Computed values

When BaSr2Ti3O9 (P4/mmm) (+2% biaxial strain in the (100) plane) is calculated with rigid-ion Morse (force field), the volume is 12.6 Å³ per atom.

We ran TASK on CsCuSe (P63/mmc) and found that its hole effective mass (harmonic mean over directions) is 0.325 m_0.

When RbKSc2As2O (I4mm) is calculated with SevenNet-l3i5 (machine-learned potential), the B_0 is 35 GPa.

We ran SCAN+rVV10 on InBiS3 (R3m) and found that its E_form is -0.54 eV atom⁻¹.

When Cu3AuLi4 (Pmm2) is calculated with DFT-r2SCAN, the volume is 14.0 Å³ per atom.

When Ge2H2Cl4 (P2_1/c) is calculated with HSE06+D3(BJ), the calculated lowest direct band-gap energy E_dir is 5.422 eV.

We ran DFT-r2SCAN on GaZn2Ca3 (P-3m1) (+1% (10-10) biaxial strain) and found that its volume is 24.7 Å³ per atom.

When SnZnGePAs (P1) (-2% (001) biaxial strain) is calculated with DFT-HSE06, the calculated band gap is 0.24 eV.

We ran MACE-MPA-0 (machine-learned potential) on Nb2La2SrO9 (I4/mmm) and found that its elastic tensor component C11 is 285.4 GPa, its elastic tensor component C12 is 57.27 GPa, its elastic tensor component C13 is 68.12 GPa, its elastic tensor component C33 is 122.5 GPa and its elastic tensor component C44 is -114.3 GPa.

When CuFeAg2P2O8 (P-4) (+3% axial strain in the [001] direction) is calculated with DFT-HSE06 (remark: doubtful: it relaxed to a cell whose proportions differ from the given one's by over 8%), the net magnetization is 0.36 μB per atom.

When Ba2Cu3O5 (Immm) is calculated with DFT-r2SCAN, the volume is 13.8 Å³ per atom.

When trirutile-type lithium hexafluorotitanate (external pressure of 9 GPa) is calculated with DFT-PBEsol, the frequency of the lowest Γ-point optical mode (negative values denote imaginary frequencies) is -33.07 cm⁻¹, the average high-frequency dielectric constant is 2.632, the polarization-averaged long-wavelength refractive index is 1.622 and the optical anisotropy Δn (n_e − n_o) is 0.028.

When HgZnSb (P6_3mc) is calculated with rMS-RPBEl (remark: doubtful), the mean density of states in a window of roughly ±0.2 eV centred on E_F is 0.442 states/eV per atom.

We ran DFT-PBEsol on Cu2RhBr6 (R-3) and found that its net magnetization is 0.11 μB per atom.

When SrS (Pm-3m) (at 1.5 GPa) is calculated with DFT-PBEsol, the hole effective mass (harmonic mean over directions) is 0.396 m_0.

We ran DFT-r2SCAN on IrHf5 (C2/m) (lattice fixed to that of Ta5Ir) and found that its average nearest-neighbour interatomic distance is 2.730 Å and its d_avg (Hf site to first-shell neighbours) is 2.993 Å.

We ran PET-OMat-S (machine-learned potential) on CuFeHf4P2 (Pm) and found that its B_0 is 156 GPa.

When Ir3Cr (Pm-3m) ([110], [001] shear strain component = +2.25%) is calculated with DFT-r2SCAN, the mean density of states in a window of roughly ±0.2 eV centred on E_F is 0.678 states/eV per atom, the ⟨v_F⟩ is 5.963 10⁵ m/s, the spin polarisation in the vicinity of the Fermi level is 40.15 %, the largest single-site spin moment (m_max) is 2.462 μB, the elastic strain energy is 5.793 meV per atom and the shear stress is 5.919 GPa.

We ran Stillinger-Weber (force field) on ordered Cd0.375Hg0.125Zn0.5Te (R3m) (remark: without LO-TO splitting) and found that its highest-frequency Γ mode without LO–TO splitting is 268 cm⁻¹.

We ran DFT-r2SCAN on HfSi2O6 (C222) (external pressure of 5 GPa) and found that its volume is 16.1 Å³ per atom.

When Al3CuCo3 (R3m) is calculated with SevenNet-0 (machine-learned potential) (remark: without LO-TO splitting), the highest-frequency Γ mode without LO–TO splitting is 375 cm⁻¹.

We ran DFT-HSE06 on PbZrTe4 (Cmc2_1) (external pressure of 1.5 GPa) and found that its calculated lowest direct band-gap energy E_dir is 0.489 eV.

When Cu2PtFe (I-4m2) is calculated with TASK, the net magnetization is 0.95 μB per atom.

When NbCu2Al (Fm-3m) is calculated with PET-OMat-S (machine-learned potential), the B_0 is 148 GPa.

When Zn2CoFeZr8 (I4/mmm) is calculated with DFT-r2SCAN, the speed of sound (shear waves, polycrystal) is 2.668 km s⁻¹ and the θ_D from elastic constants is 330.0 K.

We ran rMS-RPBEl on CoPtO4 (I41md) (spins ferromagnetic) (remark: doubtful: it includes the strain energy of another functional's geometry) and found that its E_form is -0.55 eV atom⁻¹.

We ran DFT-PBEsol on GaCu3Zr2 (Fmmm) and found that its calculated band gap is 0.00 eV.

We ran DFT-r2SCAN on OsRbCsO4 (I-4) and found that its Hill shear modulus is 2.77 GPa, its Hill-averaged Young's modulus is 7.85 GPa, its elastic tensor component C11 is 27.11 GPa, its elastic tensor component C12 is 12.83 GPa and its elastic tensor component C13 is 11.52 GPa.

When GaSbO4 (gallium antimonate) (C2/m) is calculated with evGW@r²SCAN, the calculated lowest direct band-gap energy E_dir is 4.579 eV.

When Nb4SiC5 (R3m) (lattice fixed to that of Ge4SiC5) is calculated with r²SCAN+rVV10, the average nearest-neighbour interatomic distance is 1.944 Å and the d_avg (Nb site to first-shell neighbours) is 2.171 Å.

We ran SevenNet-0 (machine-learned potential) on Ga4As3F3 (Cm) and found that its volume is 20.0 Å³ per atom.

We ran PET-OMat-S (machine-learned potential) on Al3CuCo2 (P4/mmm) (+1.5% (100) biaxial strain) and found that its elastic strain energy is 3.751 meV per atom and its half-trace of the in-plane stress tensor (compression negative) is 3.314 GPa.